Simulation summary

Task: estimate the rev-vdW-DF2 result for the reaction C2* → 2 C* on Si/Ti-terminated C54-TiSi2(131) (axes a < b < c) (remark: the saddle has no imaginary mode on a rigid slab; the surface itself rearranges; a much lower path may exist).
Answer: TS bond distance of the cleaving C–C bond 2.20 Å, Bader charge on the adsorbate in the transition state (net) -3.82 e and zero-point energy contribution to the forward activation barrier -0.05 eV

Task: estimate the HSE06 on r²SCAN geometries result for a Zn atom (bonded to 4 O; 3.09 Å from the defect) at an O vacancy holding one H (charge +1; as H on metal; the missing O was bonded to 1 In and 2 Zn; nearest metals Zn at 1.5 Å, Zn at 1.6 Å, In at 2.5 Å, Ga at 2.9 Å and Zn at 3.4 Å) in low-density amorphous structure of InGaZnO₄ at 5.53 grams per cubic centimetre (remark: such values missed their lab check; a learned potential made the glass; the sign means little, as η is near 1).
Answer: nuclear quadrupole coupling constant C_Q of ⁶⁷Zn -12.7 MHz

Q: What does r²SCAN ΔSCF give for an O atom (bonded to 3 Hf at 2.00 to 2.13 Å; 2.4 Å from the defect's centre; 4.1 Å into the amorphous HfO2 from the electrode's outer plane) at interstitial O (2.2 Å into the amorphous HfO2 from the electrode's outer plane) in a stack of sandwich of non-crystalline HfO₂ between TaN(001) slabs (oxygen content raised by 4.8 atoms per nm²) (remark: atoms' shifts narrowly missed their lab check; one small model of the interface; the stack has a lower, rebuilt form; the oxide's binding energies are probably too high)?
A: The BE(O 1s) from the Fermi level after calibration against a single measured line is 531.15 eV.

Q: What does transition-state theory on r²SCAN+rVV10 give for the reaction Si-C + CH3OH → Si-OCH3 + H-C of one molecule with one Si-C bond in hydrogenated amorphous silicon carbonitride (a-SiCN:H, 39 at.% H, Si₃₆N₂₂C₂₈H₅₄ cell) (for one representative 1.89 Å Si–C bond, attacked Si coordinated by 3 N and 1 C, leaving C by 2 H and 2 Si, at 107°, 110° and 115° to the breaking bond) (remark: not checked against measurements; the glass is a bond-switching model; no tunnelling or back reaction)?
A: The log₁₀ A (pre-exponential factor A in s⁻¹, with zero-point correction, 900 °C) is 11.7.

Task: estimate the RPBE result for a Ru cluster with 6 atoms on θ-TaN(0001), the next N sites being fully occupied by NH (most stable cluster geometry obtained, surface reaction not included) (remark: the same calculation in r2SCAN+rVV10 missed its lab check; rests on an intact structure that is metastable against reacting with the surface; an idealized termination).
Answer: energy gain per atom on clustering of isolated adatoms (positive if clustering is favorable) 1.66 eV, formation energy per atom relative to the bulk metal 2.51 eV, Eb = (E_slab + n E_atom − E_cluster/slab)/n 3.47 eV, fragmentation energy, N → 4 + 2 atoms, both fragments adsorbed 3.86 eV and fragmentation energy, N → 3 + 3 atoms, both fragments adsorbed 4.28 eV

Task: estimate the LAK with a full core hole on r²SCAN geometries result for an O atom (of a hydroxyl; neighbours In at 2.18 Å (which has 5 O), In at 2.28 Å (6 O), In at 2.38 Å (5 O); H at 0.977 Å; 0.98 Å from the defect) at interstitial H (charge +1; as a hydroxyl; nearest metals In at 2.6 Å, Ga at 2.6 Å, In at 2.7 Å, Ga at 2.8 Å and In at 2.8 Å) in a-In–Ga–Zn–O with cation ratio In:Ga:Zn = 2:1:1 (remark: such values missed their lab check; a learned potential made the glass).
Answer: O K-edge onset energy relative to that of the same atom in the defect-free cell 2.46 eV and centre-of-gravity shift of the O K-edge absorption spectrum with respect to the same atom in the defect-free cell 1.03 eV

Task: estimate the B2GP-PLYP-D3(BJ)//ωB97X-D3(BJ) result for the gas-phase dissociative ionization e⁻ + SiCl(OMe)3 → Si(OMe)3 + Cl⁺ + 2 e⁻ (remark: not checked against measurements).
Answer: thermodynamic threshold (T = 0 K) 18.00 eV

Q: What does r²SCAN on HSE06 geometries give for C on N's site next to a vacancy of N in wurtzite AlN in P63mc (charge +1, spin 1/2, about Cs symmetry, nucleus: Al with 2 N at 1.84 Å and 1 C at 1.85 Å, 3.47 Å from the atom with the most spin)?
A: The quadrupole coupling constant CQ(²⁷Al) is 26.9 MHz and the Voronoi spin population of the atom is 0.047 electrons.